{"formula": "Mn5Si3-type pentatantalum trisilicide", "xc": "r²SCAN", "length of lattice vector a [Å]": 7.497, "unit-cell parameter c [Å]": 5.242, "experiment": "a = 7.459, c = 5.215 Å (hexagonal, stabilized by carbon, nitrogen and boron)"}
{"formula": "trigonal CMo2N2Nb", "sg": "P3m1, No. 156", "case": "(11-20) facet, 7.3 Å film", "xc": "PBE", "γ_surf [J m⁻²]": 2.6}